indium aluminum antimonide (In4AlSb5) (R3m) was studied in PET-OMAD-S (machine-learned potential), where its elastic constant C44 equals 18.98 GPa, its Voigt-Reuss-Hill Poisson ratio ν_VRH equals 0.281, its Vickers hardness HV from an empirical formula equals 3.262 GPa, its speed of sound (longitudinal, polycrystalline) equals 3.613 km s⁻¹, its transverse elastic wave velocity in the polycrystal equals 1.994 km s⁻¹ and its Debye temperature from elastic constants equals 205.2 K.
Within PBEsol+DMFT, IrRh2Ga3 intermetallic (P4/mmm) is found to have a calculated electronic band gap of 0.00 eV.
Within PET-OMAD-S (machine-learned potential), La4BiAsSb2 (P2/m) is found to have an incompressibility of 51 GPa.
Within r2SCAN, Hg4SSe2Te (I-42m) is found to have a D_calc of 7.750 g cm⁻³, an average nearest-neighbor distance ⟨dNN⟩ of 2.636 angstrom, an a of 6.221 angstrom, a lattice constant c of 12.40 angstrom and a mean Hg–neighbor distance (4 nearest neighbors) of 2.693 angstrom.
Within EV93, B5N2P2As (Imm2) is found to have a hole effective mass (harmonic mean over directions) of 0.302 m_0.
Within r2SCAN, Nb3CuAu2Zn6 (Cmmm) (-1.2% uniaxial strain along [010]) is found to have a lowest zone-centre optic mode frequency (negative when imaginary) of 48.38 1/cm.
barium cadmium hydride (Ba2CdH6) (Fm-3m) was studied in LDA (remark: without LO-TO splitting), where its highest optical phonon frequency at Γ equals 1200 1/cm.
Within PET-OMat-S (machine-learned potential), CaLaZn2As2 (P-3m1) is found to have a volume per atom of 22.8 Å^3/atom.
Sr2ZnO2Br2 (C2/m) was studied in r2SCAN+D3(BJ)-ATM, where its lowest zone-centre optic mode frequency (negative when imaginary) equals 64.70 1/cm, its average ε∞ equals 3.529 and its orientationally averaged refractive index in the long-wavelength limit equals 1.879.
Within GFN1-xTB (tight binding), SnPbGe3Si3 (Pm) (biaxial ε∥ = +0.8%, (001) plane) is found to have a strain energy Es of 0.933 meV atom⁻¹ and a half-trace of the in-plane stress tensor (compression negative) of 0.712 GPa.
Within HSE06, HfTiAl2 intermetallic (Cmmm) is found to have a calculated electronic band gap of 0.00 eV.
Within PET-OMat-S (machine-learned potential), TiPtIn intermetallic (P63/mmc) is found to have a lowest zone-centre optic mode frequency (negative when imaginary) of 62.44 1/cm.
Within PBEsol, Ba5SrB2P2O6 (P-6m2) is found to have a transverse elastic wave velocity in the polycrystal of 2.532 km s⁻¹ and a Debye temperature from elastic constants of 303.3 K.
Within HSE06, titanium silicide (Ti3Si2) (P4/mbm) is found to have a volume per atom of 15.0 Å^3/atom.
gallium aluminum arsenide (GaAl2As3) (C222) was studied in MS2, where its hole effective mass (harmonic mean over directions) equals 0.232 m_0.
Al5As3Sb2 (Imm2) (biaxial ε∥ = +2%, (001) plane) was studied in SCAN, where its volume per atom equals 25.8 Å^3/atom.
As measured, CdS (P63mc) has a static permittivity of 8.7 (300 K). zinc-blende CdS (F-43m) was studied in LDA (remark: doubtful), where its static dielectric constant ε0 equals 9.7.
Hf2ZnN (R-3m) (-1.2% biaxial strain in the (0001) plane) was studied in MS-B86bl (remark: doubtful), where its ⟨vF⟩ equals 4.526 10⁵ m/s.
Zr3SiO (Cmcm) was studied in r2SCAN, where its a equals 3.509 angstrom, its cell parameter along the b axis equals 11.05 angstrom, its lattice constant c equals 8.505 angstrom, its D_calc equals 6.398 g cm⁻³ and its average nearest-neighbor distance ⟨dNN⟩ equals 2.377 angstrom.
Within PBEsol, Zr3TaN4 (Pmm2) is found to have an electronic density of states near the Fermi level (within about 0.2 eV) of 0.344 states/eV per atom, a Hill shear modulus of 163.5 GPa, a VRH Young's modulus of 412.2 GPa, a Voigt-Reuss-Hill Poisson ratio ν_VRH of 0.261, a speed of sound (longitudinal, polycrystalline) of 7.367 km s⁻¹ and a transverse elastic wave velocity in the polycrystal of 4.192 km s⁻¹.
Within AM05, zinc-blende GaSb (F-43m) (+0.75% [110]/[001] shear strain) is found to have a strain energy Es of 0.183 meV atom⁻¹ and a shearing stress (τ) of 0.280 GPa.
Within r2SCAN, AlGa3S2Te4 (P1) is found to have a static dielectric constant ε0 of 10.5.
Measurements on Zr2Si (I4/mcm) find a formation enthalpy of -210 kJ/mol (298 K). Within r2SCAN+SOC, zirconium silicide (Zr2Si) (I4/mcm) is found to have a formation energy of -0.84 eV per atom.
Ga4N2PAs (P-42m) was studied in vdW-DF3-opt2, where its volume per atom equals 16.2 Å^3/atom.
Pb5S3Se2 (R-3m) (-1.5% strain applied along the [0001] axis) was studied in PBEsol, where its lowest zone-centre optic mode frequency (negative when imaginary) equals 32.92 1/cm.
VClBr3 (Pmn21) (under an applied pressure of 2 GPa) was studied in LDA+U, where its magnetization M equals 0.20 μ_B/atom.
Within TASK, scandium rhodium germanide (ScRhGe) (P-62m) is found to have an electronic density of states near the Fermi level (within about 0.2 eV) of 0.328 states/eV per atom.
Within r2SCAN, BaY intermetallic (P-6m2) is found to have a formation energy of 0.31 eV per atom.
Within LDA, cadmium mercury zinc sulfide (CdHgZn3S5) (Imm2) is found to have a formation energy of -0.74 eV per atom.
Measurements on IrO2 (P42/mnm) find a formation enthalpy of -57.4 kcal/mol (298 K). rutile-type IrO2 was studied in WC (remark: doubtful: it includes the strain energy of another functional's geometry), where its formation energy equals -0.89 eV per atom.
Li2MgCd (Fm-3m) was studied in vdW-DF-cx, where its formation energy equals -0.18 eV per atom.
Within PET-OMat-S (machine-learned potential), CaCu2SiAs (I4mm) is found to have an incompressibility of 84 GPa.